Calculated properties

Calculations on an In atom (bonded to 5 O at 2.08 to 2.29 Å) in a-InGaZnO4 (sample 1, generated by quenching, no defect introduced) with r²SCAN with semicore states (remark: such values missed their lab check, which had only other elements; a learned potential made the glass) yield a ¹¹⁵In C_Q of 287 MHz. With LAK on r²SCAN geometries, we obtain for an In atom (bonded to 6 O at 2.15 to 2.25 Å) in amorphous phase of In-Ga-Zn-O with 4:2:3 cation stoichiometry (sample 3, generated by quenching, no defect introduced) (remark: such values missed their lab check, which had only other elements; a learned potential made the glass; the sign means little, as η is near 1) a ¹¹⁵In C_Q of -83 MHz.